| formula | symmetry | system | method | remark | result |
|---|---|---|---|---|---|
| cubic C | Fd-3m | Li in an interstitial site at the coherent twin boundary with (111) twin plane, q = +1 | HSE06 on r2SCAN geometries | not checked against measurements | E$_{seg}$ at the most favorable fault site, negative for attraction to the fault -0.953 eV |
| cubic Ru | Fm-3m | Ru-site Co at the (111) ISF | PBEsol on r2SCAN geometries | not checked against measurements; this method finds another magnetic state | segregation energy at the site closest to the fault plane (negative = bound) 0.063 eV; segregation energy at the lowest-energy site near the fault (negative = bound) -0.011 eV |
| cubic Au | Fm-3m | Au-site Ge at the (111) ISF | RPBE on rescaled r2SCAN geometries (VASP) | not checked against measurements | segregation energy at the site closest to the fault plane (negative = bound) -0.040 eV |
| cubic SiC | F-43m | sulfur on a carbon site at a coherent twin boundary (CTB) on (111), twinned by rotation, not reflection, net charge 0 | r2SCAN | not checked against measurements; the reference site may not be converged; the charge may not stay on the guest | segregation energy at the site closest to the fault plane (negative = bound) 0.440 eV; segregation energy at the lowest-energy site near the fault (negative = bound) 0.164 eV; change in fault energy per 1% of sites, estimated for a dilute random solid solution 24.6 mJ/m² |
| cubic GaSb | F-43m | scandium on a gallium site at a coherent twin boundary (CTB) on (111), twinned by rotation, not reflection, net charge 0 | HSE06 on r2SCAN geometries | not checked against measurements | segregation energy at the site closest to the fault plane (negative = bound) -0.053 eV |
| Mo | Im-3m | Bi on Mo's site at the coherent twin boundary on (112) | PBEsol on r2SCAN geometries | not checked against measurements | segregation energy at the site closest to the fault plane (negative = bound) -0.391 eV |
| Rh | Fm-3m | Au on Rh's site at the top of the slip by 1/6[11-2] on (111) | RPBE on r2SCAN geometries | not checked against measurements | segregation energy at the site closest to the fault plane (negative = bound) -0.162 eV |
| cubic Cu | Fm-3m | Cu-site Mg at the energy barrier top for 1/2[1-10] shear on (110) | PBEsol on r2SCAN geometries | not checked against measurements | segregation energy at the site closest to the fault plane (negative = bound) -0.106 eV; segregation energy at the lowest-energy site near the fault (negative = bound) -0.117 eV |
| cubic GaAs | F-43m | thallium on a gallium site at a coherent twin boundary (CTB) on (111), twinned by rotation, not reflection, net charge 0 | PBEsol on rescaled r2SCAN geometries (VASP) | not checked against measurements | segregation energy at the site closest to the fault plane (negative = bound) -0.029 eV |
| cubic Si | Fd-3m | Au in an interstitial site at the coherent twin boundary with (111) twin plane, q = +1 | HSE06 on r2SCAN geometries (VASP) | not checked against measurements | E$_{seg}$ at the most favorable fault site, negative for attraction to the fault -0.119 eV |
| hexagonal GaN | P6$_3$mc | substitutional In solute on the Ga site at the (0001) growth fault (I1), q = 0 | r2SCAN | not checked against measurements | segregation energy at the site closest to the fault plane (negative = bound) -0.003 eV; change in fault energy per 1% of sites, estimated for a dilute random solid solution 0.4 mJ/m² |
| hexagonal TaSi$_2$ | P6$_2$22 | As substituting for Si at the (0001) stacking fault, displacement vector 1/6[2-1-10] | r2SCAN | not checked against measurements | segregation energy at the site closest to the fault plane (negative = bound) -0.156 eV; segregation energy at the lowest-energy site near the fault (negative = bound) -0.296 eV; change in fault energy per 1% of sites, estimated for a dilute random solid solution -6.1 mJ/m² |